Computed values

rhombohedral LiCl (R-3m), Cd_{Li}, +1% (111) epitaxial strain, dopant fraction 1/16 by DFT (PBEsol) → unit-cell edge length a 3.614 Å, unit-cell parameter c 9.009 Å, mean distance between the dopant and its 6 nearest neighbours 2.766 Å, change in cell volume per atom 2.810 %
Mn2CdSi (P4/mmm) by DFT (PBEsol) → unit-cell edge length a 2.730 Å, unit-cell parameter c 7.174 Å, density 7.776 g/cc, mean NN distance 2.516 Å, closest atom–atom distance 2.445 Å
tetragonal Sr2ScTaO6 (P4/mmm) by DFT (PBEsol) → unit-cell edge length a 4.027 Å, unit-cell parameter c 8.135 Å, density 6.256 g/cc, mean NN distance 2.128 Å, average distance from Ta to its 6 nearest neighbors 1.991 Å
tetragonal Sr2AsF (P4/mmm), -3% biaxial strain in the (001) plane, indexed on the ordered cell by DFT (PBEsol) → unit-cell edge length a 4.848 Å, unit-cell parameter c 4.104 Å
rhombohedral ScGaO3 (R3c), W_{Ga}, 1-in-8 replacement by DFT (PBE) → unit-cell edge length a 5.243 Å, unit-cell parameter c 14.07 Å, mean distance between the dopant and its 6 nearest neighbours 2.108 Å, change in cell volume per atom 1.266 %
rhombohedral Al4As2SbP (R3m) by DFT (LDA) → unit-cell edge length a 4.038 Å, unit-cell parameter c 39.68 Å
trigonal Mg2Zn2SSe3 (P3m1), P_{S}, 1-in-4 replacement by DFT (r2SCAN) → unit-cell edge length a 4.051 Å, unit-cell parameter c 13.36 Å, mean distance between the dopant and its 4 nearest neighbours 2.454 Å, change in cell volume per atom 0.620 %
tetragonal GdYN2 (P4/mmm) by DFT (PBEsol) → unit-cell edge length a 3.457 Å, unit-cell parameter c 4.891 Å, density 7.788 g/cc, mean NN distance 2.445 Å, closest atom–atom distance 2.445 Å
orthorhombic GeSi3O8 (Immm) by DFT (PBEsol) → unit-cell edge length a 5.463 Å, b 5.991 Å, unit-cell parameter c 6.040 Å
GaAlN2 (R3m) by DFT (PBEsol) → unit-cell edge length a 3.139 Å, unit-cell parameter c 15.37 Å, density 4.738 g/cc, mean NN distance 1.905 Å, average distance from Ga to its 4 nearest neighbors 1.941 Å
orthorhombic In3GaP3As (Pmm2), Cd_{In} (next to 1 As and 3 P), doped with 16.7% cadmium by DFT (PBEsol) → unit-cell edge length a 4.063 Å, b 8.165 Å, unit-cell parameter c 5.895 Å, mean distance between the dopant and its 4 nearest neighbours 2.542 Å, change in cell volume per atom -0.632 %
trigonal Nb4S5Se3 (P3m1), Cl_{S} (site 4 of 5), doped with 20% chlorine by r²SCAN+D3(BJ) → unit-cell edge length a 3.364 Å, unit-cell parameter c 24.99 Å, mean distance between the dopant and its 3 nearest neighbours 2.542 Å, change in cell volume per atom -0.403 %
rhombohedral CsPt2Se3 (R-3m) by DFT (LDA) → unit-cell edge length a 7.395 Å, unit-cell parameter c 20.49 Å
rhombohedral GaBPAs (R3m), Ge_{As}, 1-in-7 replacement by DFT (r2SCAN) → unit-cell edge length a 3.575 Å, unit-cell parameter c 18.25 Å, mean distance between the dopant and its 4 nearest neighbours 2.244 Å, change in cell volume per atom -0.763 %
orthorhombic Zr3HfSe8 (Pmm2) by PBE+D3(BJ) → unit-cell edge length a 3.734 Å, b 10.71 Å, unit-cell parameter c 7.746 Å, density 5.813 g/cc, mean NN distance 2.596 Å, mean interlayer d-spacing 7.746 Å
ilmenite-type ZnTiO3 (R-3), Sb_{Ti}, 1-in-8 replacement by DFT (PBE) → unit-cell edge length a 5.173 Å, unit-cell parameter c 14.09 Å, mean distance between the dopant and its 6 nearest neighbours 2.119 Å, change in cell volume per atom 2.177 %
orthorhombic FeNbO4 (F222) by DFT (PBE) → unit-cell edge length a 5.465 Å, b 5.467 Å, unit-cell parameter c 10.08 Å
monoclinic Hf3W3C5 (Cm) by DFT (r2SCAN) → unit-cell edge length a 5.475 Å, b 9.467 Å, unit-cell parameter c 5.495 Å
monoclinic Sb2S2Te (Cm) by PBE+D3(BJ) → unit-cell edge length a 6.944 Å, b 4.009 Å, unit-cell parameter c 9.582 Å, density 5.583 g/cc, mean NN distance 2.819 Å, average distance from S to its 3 nearest neighbors 2.779 Å
MgCdZn2O4 (Amm2), Fe substituting for Zn, 25% Fe by DFT (PBE) → unit-cell edge length a 3.358 Å, b 7.995 Å, unit-cell parameter c 8.374 Å, mean distance between the dopant and its 4 nearest neighbours 1.989 Å, change in cell volume per atom 0.178 %
monoclinic SrCuOS (Pm), Se_{S} (next to 1 Cu), 1-in-8 replacement by DFT (LDA) → unit-cell edge length a 6.447 Å, b 3.341 Å, unit-cell parameter c 6.416 Å, mean dopant–nearest-neighbour distance 2.246 Å, change in cell volume per atom 0.654 %
InCu7O4 (C2/m) by DFT (r2SCAN) → unit-cell edge length a 6.352 Å, b 5.981 Å, unit-cell parameter c 9.123 Å
MgZnTe2 (P3m1) by DFT (PBEsol) → unit-cell edge length a 4.400 Å, unit-cell parameter c 7.302 Å, density 4.677 g/cc, mean NN distance 2.672 Å, closest atom–atom distance 2.635 Å
cubic CuAu7 (Fm-3m), Ni_{Au} (next to 12 Au), doped with 14.3% nickel by DFT (PBE) → unit-cell edge length a 8.060 Å, mean distance between the dopant and its 12 nearest neighbours 2.850 Å, change in cell volume per atom -5.525 %
orthorhombic LaYTe6 (Amm2) by PBE+D3(BJ) → unit-cell edge length a 4.319 Å, b 4.317 Å, unit-cell parameter c 25.64 Å, density 6.900 g/cc, mean NN distance 3.122 Å, mean interlayer d-spacing 12.82 Å
trigonal Si2CGe (P3m1) by DFT (PBEsol) → unit-cell edge length a 3.439 Å, unit-cell parameter c 11.77 Å, density 3.880 g/cc, mean NN distance 2.057 Å, closest atom–atom distance 1.898 Å
BiSbSe2Te, freestanding sheet by DFT (LDA) → unit-cell edge length a 4.107 Å, b 7.128 Å, separation of the outermost nuclei along the surface normal 7.190 Å
delafossite CuGaO2 by DFT (r2SCAN) → unit-cell edge length a 2.966 Å, unit-cell parameter c 17.15 Å; vs expt.: a = 2.98 Å (delafossite)
tetragonal ZnSnSb2 (P-4m2) by DFT (PBEsol) → unit-cell edge length a 4.529 Å, unit-cell parameter c 5.031 Å, density 6.880 g/cc, mean NN distance 2.908 Å, closest atom–atom distance 2.908 Å; vs expt.: ZnSnSb2 (sphalerite, F-43m): density = 5.67 g/cm³
orthorhombic CoPtB (Fmmm) by DFT (PBEsol) → unit-cell edge length a 4.667 Å, b 7.443 Å, unit-cell parameter c 7.230 Å, density 14.01 g/cc, mean NN distance 2.240 Å, average distance from Pt to its 15 nearest neighbors 2.621 Å
t-HfO2, Sc_{Hf}, doped with 25% scandium by DFT (PBEsol) → unit-cell edge length a 3.550 Å, unit-cell parameter c 5.037 Å, mean distance between the dopant and its 4 nearest neighbours 2.195 Å, change in cell volume per atom -1.964 %
GaAlAs2 (P3m1), Zn substituting for Al (site 3 of 3), 1 in 9 by DFT (r2SCAN) → unit-cell edge length a 3.991 Å, unit-cell parameter c 19.81 Å, mean distance between the dopant and its 4 nearest neighbours 2.448 Å, change in cell volume per atom -0.180 %